Calculated properties

Co<sub>2</sub>PtPd (Pmmm, no. 47) by EAM (force field) -> bulk modulus K 222 GPa